| formula | symmetry | case | functional | result |
|---|---|---|---|---|
| ordered Ge₁.₅Si₁.₅N₄ | Pm | carbon incorporated on the nitrogen sublattice (site 4 of 8), 1 out of 16 | PBEsol | cell spin magnetic moment 1 μ_B; maximum spin magnetic moment on a single atom 0.411 μ_B |
| ordered Zn₀.₅Cd₀.₅TiO₃ | R3 | neutral missing oxygen atom (3-fold site), cell size N_atoms = 40 | PBEsol | computed max. energy gap near E_F 1.391 eV; computed energy of the lowest unoccupied state relative to the highest occupied state 1.391 eV |
| Cu₃Al(100) | Pmmn | 4.2 Å thick film | r2SCAN | vacuum work function 4.69 eV |
| InGaPSb | P3m1 | (11-20) surface, 6.3 Å film | PBEsol | electron affinity χ 4.46 eV |